Calculated properties

scalar-relativistic r²SCAN predicts that a pair of neutral Ne and Zr atoms in vacuum (lowest state found, φ defined by V(r) = (Z_1Z_2e²/4πε_0r)φ(r)) (remark: not checked against measurements) has a screening function φ(0.2 Å) of 0.265, a screening function φ(0.25 Å) of 0.208, a screening function φ(0.3 Å) of 0.163, a screening function φ(0.35 Å) of 0.129, a screening function φ(0.4 Å) of 0.105 and a screening function φ(0.45 Å) of 0.0865.

r²SCAN+rVV10 gives the reaction HfCl4 → HfCl3* + Cl* at a full inhibitor layer of butylphosphonic acid (bound by BuPO3H2 → PC4H10O3* + ½ H2; 5.9 per nm²), less one molecule per cell, on clean molybdenum (110) surface (1.54 nm² of surface per supercell) (remark: an unconfirmed saddle; the reference layer relaxed to a lower form) a Bader net atomic charge of the reacting Mo at the saddle point of 0.28 e, a Bader net atomic charge of the reacting Hf at the saddle point of 2.40 e and a Bader net atomic charge of the reacting Cl at the saddle point of -0.68 e.

PBE0-D3(BJ) predicts that gaseous Ta(NEt)(NEtMe)3 has a dipole moment of 1.53 D, a HOMO level of -5.63 eV, a computed HOMO–LUMO gap of 5.36 eV, a zero-point vibrational correction of 1053.3 kJ/mol, a molar entropy under standard conditions of pressure, 298 K of 684 J/(mol K) and a harmonic wavenumber of the strongest infrared band of 2980 cm⁻¹.

DFT-HSE06 predicts that an interstitial H atom (H_{i}) in Ge (lowest formation energy configuration for each q) has a relaxation volume ΔV_rel of the +1 charge state, Fermi energy at the valence band edge of 12.5 Å³, a relaxation volume in charge state +1 with the Fermi level at the conduction band minimum of 20.7 Å³, a slope of defect formation energy vs. (001) biaxial tensile strain, charge state +1, Fermi level at VBM of -74 meV/%, a strain sensitivity of the defect formation energy under [110] uniaxial tensile stress, signed minimum over orientations (q = +1, Fermi level at VBM) of -50 meV/% and a max ∂E_form/∂ε for [110] uniaxial stress, tension positive, maximum taken over orientations, charge state q = +1, εF = VBM of -22 meV/%.

scalar-relativistic r²SCAN predicts that a pair of neutral Mn and La atoms in vacuum (lowest unrestricted SCF solution located) has an expectation value of S² at a separation of 0.7 Å of 0.00, an expectation value of S² at a separation of 0.8 Å of 0.00, an expectation value of S² at a separation of 0.9 Å of 0.00, an expectation value of S² at a separation of 1 Å of 0.00, an expectation value of S² at a separation of 1.1 Å of 0.00 and an expectation value of S² at a separation of 1.2 Å of 0.00.

HSE06 on r²SCAN geometries predicts that a Ga atom (bonded to 4 O; 2.65 Å from the defect) at interstitial H (charge +1; as a hydroxyl; nearest metals Zn at 2.5 Å, Ga at 2.5 Å, Zn at 2.5 Å, Ga at 2.7 Å and Zn at 3.0 Å) in low-density non-crystalline InGaZnO4 (mass density 5.53 g/cm³) (remark: such values missed their lab check; a learned potential made the glass; the sign means little, as η is near 1) has a ⁷¹Ga QCC (C_Q) of 22.2 MHz.

CCSD(T)//ωB97X-D3(BJ) gives the gas-phase dissociation MnBr(CO) → MnBr + CO (remark: not checked against measurements; spin-contaminated) a D_0 of 0.38 eV.

DFT-r2SCAN gives an interstitial Rh atom (Rh_{i}) in gallium nitride (GaN) (overall spin moment 1 μB when the defect charge is 0, 0 μB when it is -1, metastable arrangement when it is 0) (remark: from an extrapolated curve; such barriers missed their lab check, and real ones can be far lower) a classical barrier for hole capture at charge state -1 (configuration-coordinate diagram) of 1.07 eV.

ωB97X-D3(BJ) gives gaseous SbH2(iPr)⁻ (doublet, anion of: dihydrido(isopropyl)antimony) (remark: the ion is at best metastable) a q_Hirshfeld(Sb) of -0.31 e, a minimum Hirshfeld atomic charge among terminal H atoms on the central Sb of -0.18 e, a highest Hirshfeld (stockholder) charge on a single-atom hydrogen ligand of the antimony center of -0.11 e, a sum of Hirshfeld atomic charges over the isopropyl group of -0.40 e, a Hirshfeld ρs(Sb) of 0.54 and a lowest spin population from Hirshfeld analysis for a terminal hydrogen attached to the antimony centre of 0.02.

DFT-r2SCAN gives an O atom (bonded to 1 Ga and 2 Zn; 2.68 Å from the defect) at interstitial H (charge -1; as a hydroxyl; nearest metals In at 2.6 Å, In at 2.7 Å, Zn at 2.8 Å, Ga at 2.8 Å and Zn at 3.2 Å) in amorphous In-Ga-Zn oxide (In:Ga:Zn = 2:1:1) (remark: such values missed their lab check; a learned potential made the glass; it may ionize in a larger cell; metals trap two of the electrons, and in HSE06 such forms are almost never as stable as charge +1) a ¹⁷O quadrupolar coupling constant C_Q of 5.63 MHz and an electric-field-gradient (EFG) asymmetry η of 0.46.

HSE06 ΔSCF on r²SCAN+rVV10 geometries gives a C atom (bonded to H, O and 2 C) of intact adsorbed iPrOH on amorphous HfO2 bearing 6.7 OH groups per square nanometer (areal coverage of 0.84 per square nanometer) (remark: its lab check passed, but had no case like this; one small patch, and a learned potential made the glass) a binding energy Eb of the carbon 1s level with respect to the vacuum level of the surface without adsorbates (calibrated to one measured line) of 291.46 eV.

CCSD(T)//ωB97X-D3(BJ) predicts that the dissociative attachment of a free electron to SiHF3 (gas phase, products SiHF2⁻ and F) (remark: not checked against measurements) has a thermodynamic threshold (T = 0 K) of 5.36 eV.

scalar-relativistic CCSD(T) predicts that an isolated pair of neutral Fe and Sb atoms (lowest electronic state found, relative to the separate atoms) (remark: not checked against measurements; less sure, as one determinant describes the pair poorly) has a pair interaction energy at an interatomic distance of 1.2 Å of 67.66 eV and a pair interaction energy at an interatomic distance of 1.4 Å of 28.77 eV.

r²SCAN ΔSCF gives B on C's site next to O on C's site in 4H-SiC (P63mc) (4H polytype, charge +1, on the C site with 4 Si at 1.89 Å and the C site with 4 Si at 1.88 to 1.90 Å, atom: Si with 2 C at 1.83 to 1.84 Å, 1 B at 1.85 Å and 1 O at 2.33 Å, 1.8 Å from the defect) (remark: such values missed their lab check; the frozen core may make Si's shifts 10 to 20% too large) a silicon 2p core-electron binding energy minus its value at the same site in the defect-free lattice of 0.32 eV, a Si 2p core-level binding energy shift relative to the average over Si sites in the perfect crystal of 0.34 eV, a Si 2p initial-state CLS vs. the equivalent site in defect-free bulk of 0.50 eV and a ΔEB(Si 2p) due to final-state effects (vs. the same site in the pristine host) of -0.18 eV.

r²SCAN + spin-orbit coupling predicts that rutile PtO2 (r2SCAN-optimized geometry) (remark: it has a gap, or nearly one, in some functional, so may be no metal; the lattice has imaginary phonons at 295 K in one or more functionals) has an average Fermi velocity of 2.41 ×10⁵ m/s.

scalar-relativistic MP2 gives a pair of neutral O and Ga atoms in vacuum (lowest electronic state found, classical scattering, repulsive part of the potential, vs. center-of-mass energy) (remark: not checked against measurements; less sure, as one determinant describes the pair poorly) a momentum transfer cross-section σmt at a collision energy of 3000 eV of 0.288 Å².